DFT results

When the Σ3 (112)[1-10] symmetric tilt grain boundary in diamond-cubic Si is calculated with GGA-PBEsol (remark: not checked against measurements; a lower structure may exist), the grain boundary energy is 0.346 J m-2. When P21/c Hf₀.₅Zr₀.₅O₂ with 12.5% of the cations replaced by La, charge-balanced by O vacancies at 3.12% site concentration (polar-phase (001) in-plane lattice, ε∥ = -2%, this phase in its lowest-energy epitaxial orientation, single quasirandom Hf₁₄Zr₁₄La₄O₆₂ supercell) is calculated with r2SCAN+rVV10 (remark: not checked against measurements), the mean static k value at fixed strain is 20.0, the static permittivity normal to the film at fixed strain, with its long axis along the film's normal and its twofold axis in the film's plane is 17.6, the ⟨ε∞⟩ is 4.68, the smallest principal static relative permittivity, strain-clamped is 17.5, the intermediate principal static dielectric constant (strain-clamped) is 19.8 and the greatest principal value of the static relative permittivity tensor at zero strain change is 22.5. When the W atom at the [12̄10]-axis symmetric tilt grain boundary on the (101̄2) plane of hcp Ru (solute coverage of one atom per 0.69 nm²) is calculated with r²SCAN (remark: only its sign was checked against measurements), the Rice-Wang change in cleavage work per impurity atom (negative when embrittling), impurity at its minimum-energy site on either cleaved surface is -0.17 eV and the change in the Griffith work of interfacial separation due to the solute (most stable site on either fracture surface) is -0.04 J m-2. We ran transition-state theory on r2SCAN+rVV10 on one triplet O2 molecule in standard-density a-SiO₂ network prepared by the bond-switch technique (diffusion bottleneck in a single cell, Si7O7 ring, centred 2.36 Å from the closest atom of the pristine glass, closest O···O contact 2.48 Å) (remark: this method missed its lab check on average over such films; the glass is a bond-switching model; the search can miss sites where the gas takes an electron or reacts; uncertain by an order of magnitude or more; this model of silica is too open, and so too permeable) and found that its log_10 of the 25 °C dilute-gas permeability through that cell, expressed in mol s⁻¹ m⁻¹ Pa⁻¹ is -27.8, its log_10 of the 200 °C dilute-gas permeability through that cell, expressed in mol s⁻¹ m⁻¹ Pa⁻¹ is -23.2, its log_10 of the 400 °C dilute-gas permeability through that cell, expressed in mol s⁻¹ m⁻¹ Pa⁻¹ is -20.7 and its log_10 of the 900 °C dilute-gas permeability through that cell, expressed in mol s⁻¹ m⁻¹ Pa⁻¹ is -18.2. We ran HSE on Ca₃Ir₄Si₄ (I4̄3m) (relaxed using the r2SCAN functional) and found that its areal ballistic conductance for transport normal to the (001) plane is 0.233 ×10¹⁵ S/m², its areal ballistic conductance for transport normal to the (110) plane is 0.242 ×10¹⁵ S/m² and its areal ballistic conductance for transport normal to the (111) plane is 0.247 ×10¹⁵ S/m². We ran r2SCAN+rVV10 on Zr-doped wurtzite GaN with Zr on 6.25% of cation sites and charge-compensating vacancies on 2.08% of cation sites (0 GPa, Ga₄₄Zr₃N₄₈ quasirandom supercell, single configuration, one polar domain) and found that its clamped-ion piezoelectric constant e33 is -0.88 C/m², its e33, ionic part is 1.82 C/m² and its clamped-ion elastic modulus C33 is 438 GPa. When an H atom (neighbours Zn at 1.81 Å (which has 4 O), Zn at 1.88 Å (4 O); nearest O at 2.45 and 2.47 Å) with the most spin in its sphere at interstitial H (charge 0; as H on metal; nearest metals Zn at 1.8 Å, Zn at 1.9 Å, In at 2.5 Å, Ga at 2.8 Å and Zn at 3.4 Å) in non-crystalline InGaZnO₄ formed by cooling at 3 kelvin per picosecond is calculated with LAK on r2SCAN geometries (remark: a learned potential made the glass; the structure isn't a minimum in HSE06; this form is never the stable one in HSE06), the ¹H isotropic hyperfine parameter a is 817 MHz, the ¹H hyperfine interaction along the principal axis of weakest coupling is 814 MHz, the ¹H hyperfine interaction along the principal axis of second-strongest coupling is 817 MHz and the ¹H HFCC (largest-magnitude principal component) is 818 MHz. When an unsupported 3-cation-layer (111) slab cleaved from ferroelectric o-HfO₂ (Pca21) (Ps along c, 1 × (OH⁻ on the + face, H⁺ on the − face) adsorbed per cell of area 45 Å²) is calculated with HSE06 on r2SCAN+rVV10 geometries (remark: not checked against measurements; sensitive to the arrangement of H; the k-mesh can miss a band edge), the electron affinity E_vac − EC (bulk EC, surface with positive bound polarization charge) is 1.62 eV and the electron affinity of the P− face measured from the bulk EC is 1.20 eV.